Q: What does PBEsol + Landauer transport give for Co at the Σ9 (114)[1-10] symmetric tilt grain boundary in fcc Cu (substituting for Cu, 3.69 solute atoms per nm²) (remark: the same calculation in r2SCAN missed its lab check on pure metals' clean boundaries; a lower structure may exist; the solute hardly binds there; the solute's site lies off the boundary plane; the functionals differ widely on the added resistance; what a magnetic solute adds depends strongly on the functional; may not be converged)?
A: The specific resistance of one spin channel alone (spin up) is 0.278 fΩ m² and the specific resistance of one spin channel alone (spin down) is 1.07 fΩ m².